Calculated properties

Crystal; System; Method; Remark; Result
reaction Ru(EtCp)2* → Ru(cyclo[C(CHCH3)CHCHCHCH])(EtCp)* + H* on Ru(0001) precovered with 5.0 H per nm²; supercell area of 1.59 nm²; r2SCAN+rVV10//rev-vdW-DF2; "the same calculation in rev-vdW-DF2 missed its lab check on clean surfaces' barriers; the search may have missed a lower arrangement of the layer"; "reaction barrier measured from the adsorbed reactant 0.46 eV; transition-state destabilisation relative to the clean surface, both energies referenced to the gas (positive = less stable) 0.12 eV"
BHN(CH₃)₂* → BN(CH₃)₂* + H* on Mo(110); -; r2SCAN+rVV10//rev-vdW-DF2; the same calculation in rev-vdW-DF2 missed its lab check; reaction barrier measured from the adsorbed reactant 0.30 eV